At the LAK on r2SCAN geometries level, an O atom (neighbours Ga at 1.81 Å (which has 4 O), Ga at 1.85 Å (3 O), Zn at 2.00 Å (4 O); 2.78 Å from the defect) at an O vacancy (charge +1; the missing O was bonded to 1 In, 2 Ga and 1 Zn; nearest metals Ga at 1.7 Å, Zn at 2.2 Å, In at 2.6 Å, Ga at 2.8 Å and Ga at 3.1 Å) in amorphous In-Ga-Zn oxide (In:Ga:Zn = 1:3:6) (remark: a learned potential made the glass; this form is never the stable one in HSE06) shows a net s spin on the atom (in its PAW sphere) of 0.004 electrons and a net p spin on the atom (in its PAW sphere) of 0.046 electrons.

According to LAK on r2SCAN geometries, a Zn atom (neighbours O at 1.88, 1.90 and 1.95 Å; nearest metal Zn at 3.07 Å; 2.02 Å from the defect) at an O vacancy (charge +1; the missing O was bonded to 1 Ga and 2 Zn; nearest metals Ga at 1.6 Å, Zn at 2.0 Å, Zn at 2.4 Å, Ga at 2.7 Å and Ga at 2.7 Å) in amorphous InGaZnO4 (cooled at 270 K/ps) (remark: a learned potential made the glass; this form is never the stable one in HSE06) has a net s spin on the atom (in its PAW sphere) of 0.000 electrons, a net p spin on the atom (in its PAW sphere) of 0.011 electrons and a net d spin on the atom (in its PAW sphere) of 0.014 electrons.

According to HSE06 on r2SCAN geometries, a Ga atom (neighbours O at 1.83, 1.85, 1.86 and 1.88 Å; nearest metal Ga at 2.94 Å; 3.86 Å from the defect) at an O vacancy holding two H (charge +1; as one H on metal and a hydroxyl; the missing O was bonded to 3 Ga; nearest metals Ga at 1.9 Å, Ga at 1.9 Å, Ga at 2.5 Å, Ga at 3.3 Å and Ga at 3.5 Å) in a-Ga2O3 (remark: a learned potential made the glass; this form is never the stable one in HSE06) has a net s spin on the atom (in its PAW sphere) of 0.005 electrons, a net p spin on the atom (in its PAW sphere) of 0.005 electrons and a net d spin on the atom (in its PAW sphere) of 0.001 electrons.

At the LAK on r2SCAN geometries level, a Ga atom (neighbours O at 1.82, 1.84 and 1.91 Å; H at 1.62 Å; nearest metal Zn at 3.03 Å; 1.62 Å from the defect) at an O vacancy holding one H (charge 0; as H on metal; the missing O was bonded to 3 Ga; nearest metals Ga at 1.7 Å, Ga at 2.2 Å, Ga at 2.3 Å, Zn at 3.2 Å and Ga at 3.5 Å) in a-GaZnO (Ga:Zn = 5:1) (remark: a learned potential made the glass; this form is never the stable one in HSE06) shows a net s spin on the atom (in its PAW sphere) of 0.042 electrons, a net p spin on the atom (in its PAW sphere) of 0.045 electrons and a net d spin on the atom (in its PAW sphere) of 0.004 electrons.

At the DFT (r2SCAN) level, a Ga atom (neighbours O at 1.83, 1.86 and 1.92 Å; nearest metal Zn at 2.84 Å; 1.91 Å from the defect) with the most spin in its sphere at an O vacancy holding one H (charge 0; as H on metal; the missing O was bonded to 2 Ga and 1 Zn; nearest metals Zn at 1.8 Å, Ga at 1.9 Å, Ga at 2.1 Å, Zn at 3.4 Å and Ga at 3.5 Å) in amorphous Ga-Zn oxide (Ga:Zn = 1:1) (remark: a learned potential made the glass; this form is never the stable one in HSE06) shows a net s spin on the atom (in its PAW sphere) of 0.133 electrons, a net p spin on the atom (in its PAW sphere) of 0.125 electrons and a net d spin on the atom (in its PAW sphere) of 0.002 electrons.

According to HSE06 on r2SCAN geometries, a Zn atom (neighbours O at 1.95, 2.02, 2.03 and 2.06 Å; nearest metal Zn at 3.02 Å; 4.21 Å from the defect) at an O vacancy (charge +1; the missing O was bonded to 1 Ga and 2 Zn; nearest metals Ga at 1.8 Å, Zn at 2.1 Å, Zn at 2.3 Å, Zn at 3.2 Å and Ga at 3.4 Å) in amorphous Ga-Zn oxide (Ga:Zn = 1:2) (remark: a learned potential made the glass; it may ionize in a larger cell; this form is never the stable one in HSE06) has a net s spin on the atom (in its PAW sphere) of 0.008 electrons, a net p spin on the atom (in its PAW sphere) of 0.004 electrons and a net d spin on the atom (in its PAW sphere) of 0.000 electrons.

At the HSE06 on r2SCAN geometries level, an O atom (neighbours Zn at 2.05 Å (which has 5 O), In at 2.17 Å (4 O), In at 2.22 Å (4 O), In at 2.23 Å (5 O); 1.99 Å from the defect) at an O vacancy (charge +1; the missing O was bonded to 2 In and 1 Zn; nearest metals In at 1.6 Å, Zn at 2.1 Å, In at 2.5 Å, In at 2.6 Å and Zn at 2.7 Å) in amorphous In-Zn oxide (In:Zn = 5:1) (remark: a learned potential made the glass; it may ionize in a larger cell; this form is never the stable one in HSE06) shows a net s spin on the atom (in its PAW sphere) of 0.011 electrons and a net p spin on the atom (in its PAW sphere) of 0.081 electrons.

According to HSE06 on r2SCAN geometries, an O atom (neighbours In at 2.11 Å (which has 4 O), In at 2.11 Å (5 O), In at 2.24 Å (5 O); 2.19 Å from the defect) at an O vacancy holding one H (charge 0; as H on metal; the missing O was bonded to 2 In, 1 Ga and 1 Zn; nearest metals Zn at 1.9 Å, In at 1.9 Å, Zn at 2.7 Å, In at 2.7 Å and In at 3.5 Å) in amorphous In-Ga-Zn oxide (In:Ga:Zn = 4:1:1) (remark: a learned potential made the glass; it may ionize in a larger cell; this form is never the stable one in HSE06) has a net s spin on the atom (in its PAW sphere) of 0.007 electrons and a net p spin on the atom (in its PAW sphere) of 0.097 electrons.

According to HSE06 on r2SCAN geometries, an O atom (neighbours Ga at 1.82 Å (which has 3 O), Zn at 1.89 Å (5 O), Zn at 1.93 Å (4 O); 2.41 Å from the defect) at an O vacancy (charge +1; the missing O was bonded to 1 In, 2 Ga and 1 Zn; nearest metals Ga at 1.8 Å, In at 1.9 Å, Ga at 2.1 Å, Zn at 2.5 Å and Zn at 3.5 Å) in amorphous In-Ga-Zn-O (In:Ga:Zn = 1:2:1) (remark: a learned potential made the glass; this form is never the stable one in HSE06) has a net s spin on the atom (in its PAW sphere) of 0.004 electrons and a net p spin on the atom (in its PAW sphere) of 0.050 electrons.

At the LAK on r2SCAN geometries level, an In atom (neighbours O at 2.11, 2.21, 2.22, 2.51 and 2.60 Å; nearest metal Zn at 3.08 Å; 1.88 Å from the defect) with the most spin in its sphere at an O vacancy (charge +1; the missing O was bonded to 4 In; nearest metals In at 1.9 Å, In at 2.2 Å, In at 2.7 Å, In at 2.7 Å and Zn at 3.1 Å) in a-InZnO (In:Zn = 1:1) (remark: a learned potential made the glass; it may ionize in a larger cell; this form is never the stable one in HSE06) shows a net s spin on the atom (in its PAW sphere) of 0.127 electrons, a net p spin on the atom (in its PAW sphere) of 0.060 electrons and a net d spin on the atom (in its PAW sphere) of 0.000 electrons.

At the LAK on r2SCAN geometries level, a Zn atom (neighbours O at 1.87, 1.88 and 1.96 Å; nearest metal Ga at 2.96 Å; 2.08 Å from the defect) at an O vacancy (charge +1; the missing O was bonded to 2 In and 2 Zn; nearest metals In at 1.9 Å, Zn at 2.1 Å, In at 2.4 Å, Zn at 2.5 Å and Zn at 3.5 Å) in amorphous In-Ga-Zn-O (In:Ga:Zn = 2:1:3) (remark: a learned potential made the glass; this form is never the stable one in HSE06) shows a net s spin on the atom (in its PAW sphere) of 0.005 electrons, a net p spin on the atom (in its PAW sphere) of 0.017 electrons and a net d spin on the atom (in its PAW sphere) of 0.020 electrons.

At the DFT (r2SCAN) level, a Ga atom (neighbours O at 1.85, 1.86 and 1.88 Å; nearest metal Zn at 2.89 Å; 1.75 Å from the defect) with the most spin in its sphere at an O vacancy holding one H (charge 0; as H on metal; the missing O was bonded to 1 Ga and 3 Zn; nearest metals Ga at 1.7 Å, Zn at 2.1 Å, Zn at 2.1 Å, Zn at 2.5 Å and Ga at 3.2 Å) in a-GaZnO (Ga:Zn = 1:5) (remark: a learned potential made the glass; this form is never the stable one in HSE06) shows a net s spin on the atom (in its PAW sphere) of 0.112 electrons, a net p spin on the atom (in its PAW sphere) of 0.117 electrons and a net d spin on the atom (in its PAW sphere) of 0.004 electrons.

At the DFT (r2SCAN) level, an In atom (neighbours O at 2.05, 2.13, 2.18, 2.20 and 2.27 Å; H at 2.09 Å; nearest metal Zn at 3.02 Å; 2.09 Å from the defect) at interstitial H (charge 0; as H on metal; nearest metals Zn at 1.8 Å, Zn at 1.9 Å, In at 2.1 Å, Zn at 2.1 Å and In at 3.2 Å) in amorphous In-Ga-Zn-O (In:Ga:Zn = 5:1:6) (remark: a learned potential made the glass; the structure isn't a minimum in HSE06; this form is never the stable one in HSE06) shows a net s spin on the atom (in its PAW sphere) of -0.003 electrons, a net p spin on the atom (in its PAW sphere) of -0.001 electrons and a net d spin on the atom (in its PAW sphere) of 0.010 electrons.

According to LAK on r2SCAN geometries, an In atom (neighbours O at 2.08, 2.09, 2.18, 2.27, 2.27 and 2.27 Å; H at 2.35 Å; nearest metal In at 3.16 Å; 2.35 Å from the defect) at interstitial H (charge 0; as H on metal; nearest metals In at 2.3 Å, Ga at 2.3 Å, In at 2.4 Å, Ga at 2.4 Å and Ga at 2.9 Å) in amorphous In-Ga-Zn oxide (In:Ga:Zn = 2:2:1) (remark: a learned potential made the glass; this form is never the stable one in HSE06) has a net s spin on the atom (in its PAW sphere) of -0.005 electrons, a net p spin on the atom (in its PAW sphere) of -0.004 electrons and a net d spin on the atom (in its PAW sphere) of 0.002 electrons.

According to HSE06 on r2SCAN geometries, an In atom (neighbours O at 2.06, 2.13, 2.16, 2.19 and 2.22 Å; nearest metal In at 3.22 Å; 2.58 Å from the defect) at an O vacancy holding one H (charge 0; as H on metal; the missing O was bonded to 4 In; nearest metals In at 2.1 Å, In at 2.1 Å, In at 2.6 Å, In at 2.6 Å and In at 2.9 Å) in amorphous In-Ga-Zn-O (In:Ga:Zn = 3:1:1) (remark: a learned potential made the glass; it may ionize in a larger cell; this form is never the stable one in HSE06) has a net s spin on the atom (in its PAW sphere) of 0.011 electrons, a net p spin on the atom (in its PAW sphere) of 0.010 electrons and a net d spin on the atom (in its PAW sphere) of 0.006 electrons.

According to LAK on r2SCAN geometries, an O atom (neighbours Ga at 1.85 Å (which has 4 O), Zn at 1.94 Å (4 O), Zn at 2.04 Å (4 O), In at 2.39 Å (4 O); 2.77 Å from the defect) at an O vacancy (charge +1; the missing O was bonded to 2 In, 1 Ga and 1 Zn; nearest metals Zn at 1.6 Å, In at 1.9 Å, In at 2.4 Å, Ga at 2.6 Å and Ga at 3.7 Å) in amorphous In-Ga-Zn-O (In:Ga:Zn = 2:3:1) (remark: a learned potential made the glass; it may ionize in a larger cell; this form is never the stable one in HSE06) has a net s spin on the atom (in its PAW sphere) of 0.011 electrons and a net p spin on the atom (in its PAW sphere) of 0.055 electrons.